{"compound": "zinc tin diphosphide", "space_group": "P-4m2", "system": "under biaxial strain of +0.8% in the (001) plane", "method": "DFT (PBEsol)", "strain energy per atom [meV/atom]": 0.902, "mean in-plane stress σ_∥ (positive = tensile) [GPa]": 0.860}
{"compound": "magnesium mercury zinc selenide MgHgZn2Se4", "space_group": "P-4m2", "system": "-4.5% equibiaxial strain in (001), other strain components zero", "method": "DFT (PBEsol)", "strain energy per atom [meV/atom]": 41.90, "mean in-plane stress σ_∥ (positive = tensile) [GPa]": -6.633}
{"compound": "HfPt3S8", "space_group": "P-3m1", "system": "-3% biaxial strain in the (0001) plane", "method": "rVV10", "strain energy per atom [meV/atom]": 22.30, "mean in-plane stress σ_∥ (positive = tensile) [GPa]": -5.978}
{"compound": "SiC", "space_group": "Imm2", "system": "+1.6% biaxial strain in the (100) plane", "method": "DFT (PBEsol)", "strain energy per atom [meV/atom]": 9.028, "mean in-plane stress σ_∥ (positive = tensile) [GPa]": 8.185}
{"compound": "Cu3Au-type Mn3Pt", "system": "uniaxial strain ∥ [110]: -1.2%", "method": "PET-OMat-S (machine-learned potential)", "strain energy per atom [meV/atom]": 1.515, "uniaxial stress σ (positive in tension) [GPa]": -3.210}
{"compound": "calcium ferrite-type strontium indium oxide", "system": "under biaxial strain of -1% in the (010) plane", "method": "DFT (PBEsol)", "strain energy per atom [meV/atom]": 2.115, "mean in-plane stress σ_∥ (positive = tensile) [GPa]": -2.578}
{"compound": "chalcopyrite copper indium selenide", "system": "uniaxial strain ∥ [110]: -1.6%", "method": "PET-MAD-S 1.6 (machine-learned potential)", "strain energy per atom [meV/atom]": 1.107, "uniaxial stress σ (positive in tension) [GPa]": -0.898}
{"compound": "PtS", "space_group": "P42/mmc", "system": "-0.8% biaxial strain in the (110) plane", "method": "GFN1-xTB (tight binding)", "remark": "doubtful: it relaxed to a cell whose proportions differ from the given one's by over 8%", "strain energy per atom [meV/atom]": 0.709, "mean in-plane stress σ_∥ (positive = tensile) [GPa]": -0.776}
{"compound": "scandium gallium aluminum nitride ScGaAl2N4", "space_group": "Cmmm", "system": "+2% equibiaxial strain in (100), other strain components zero", "method": "PET-OMat-S (machine-learned potential)", "strain energy per atom [meV/atom]": 13.02, "mean in-plane stress σ_∥ (positive = tensile) [GPa]": 10.38}
{"compound": "yttrium scandium indium nitride Y2ScInN4", "space_group": "P4mm", "system": "under biaxial strain of -2% in the (001) plane", "method": "SCAN", "strain energy per atom [meV/atom]": 13.82, "mean in-plane stress σ_∥ (positive = tensile) [GPa]": -6.881}
{"compound": "lead diselenide", "space_group": "I4/mcm", "system": "uniaxial strain ∥ [100]: +0.75%", "method": "GFN1-xTB (tight binding)", "strain energy per atom [meV/atom]": 0.354, "uniaxial stress σ (positive in tension) [GPa]": 0.683}
{"compound": "caesium potassium antimonide", "space_group": "Fm-3m", "system": "under biaxial strain of -3% in the (001) plane", "method": "DFT (PBEsol)", "strain energy per atom [meV/atom]": 5.533, "mean in-plane stress σ_∥ (positive = tensile) [GPa]": -0.766}
{"compound": "graphite (carbon)", "space_group": "P6_3/mmc", "system": "uniaxial strain ∥ [1-100]: -1%", "method": "DFT (LDA)", "strain energy per atom [meV/atom]": 2.885, "uniaxial stress σ (positive in tension) [GPa]": -10.84}
{"compound": "zirconium manganese cobalt germanide ZrMnCoGe", "space_group": "F-43m", "system": "under biaxial strain of +1.5% in the (001) plane", "method": "SevenNet-0 (machine-learned potential)", "strain energy per atom [meV/atom]": 0.029, "mean in-plane stress σ_∥ (positive = tensile) [GPa]": 0.153}
{"compound": "HgHfCl6", "space_group": "R-3", "system": "+1.5% uniaxial strain along [0001]", "method": "PET-OMat-S (machine-learned potential)", "strain energy per atom [meV/atom]": 0.575, "uniaxial stress σ (positive in tension) [GPa]": 0.447}
{"compound": "BN", "space_group": "Fmm2", "system": "+4.5% shear strain between [100] and [010]", "method": "rVV10", "strain energy per atom [meV/atom]": 0.593, "shear component of the stress tensor [GPa]": 0.462}
{"compound": "LaCO3F", "space_group": "P-62m", "system": "+1.2% shear, axes [0001] and [11-20]", "method": "PET-MAD-S 1.6 (machine-learned potential)", "strain energy per atom [meV/atom]": 0.168, "shear component of the stress tensor [GPa]": 0.405}
{"compound": "dicopper oxide", "space_group": "Pn-3m", "system": "uniaxial strain ∥ [110]: +1.5%", "method": "MS0", "strain energy per atom [meV/atom]": 0.290, "uniaxial stress σ (positive in tension) [GPa]": 0.563}
{"compound": "hafnium dioxide", "space_group": "Pca2_1", "system": "under biaxial strain of +1% in the (100) plane", "method": "SCAN+rVV10", "strain energy per atom [meV/atom]": 3.130, "mean in-plane stress σ_∥ (positive = tensile) [GPa]": 4.969}
{"compound": "HgZn2CdSSe3", "space_group": "Cm", "system": "under biaxial strain of -1.5% in the (001) plane", "method": "DFT (r2SCAN)", "strain energy per atom [meV/atom]": 2.682, "mean in-plane stress σ_∥ (positive = tensile) [GPa]": -1.163}
{"compound": "calcium magnesium selenide CaMgSe2", "space_group": "P4/mmm", "system": "-1.5% equibiaxial strain in (100), other strain components zero", "method": "DFT (PBEsol)", "strain energy per atom [meV/atom]": 5.432, "mean in-plane stress σ_∥ (positive = tensile) [GPa]": -2.246}
{"compound": "wurtzite GaN", "space_group": "P63mc", "system": "+3% biaxial strain in the (11-20) plane, other dimensions held", "method": "DFT (LDA)", "strain energy per atom [meV/atom]": 28.43, "mean in-plane stress σ_∥ (positive = tensile) [GPa]": 12.70}
{"compound": "Zn4AsPN6", "space_group": "Cm", "system": "under biaxial strain of +2% in the (010) plane", "method": "DFT (r2SCAN)", "strain energy per atom [meV/atom]": 9.595, "mean in-plane stress σ_∥ (positive = tensile) [GPa]": 6.894}
{"compound": "strontium calcium iridium germanide SrCaIr4Ge4", "space_group": "Cmmm", "system": "under biaxial strain of +0.5% in the (001) plane", "method": "PET-OMat-S (machine-learned potential)", "strain energy per atom [meV/atom]": 0.622, "mean in-plane stress σ_∥ (positive = tensile) [GPa]": 1.039}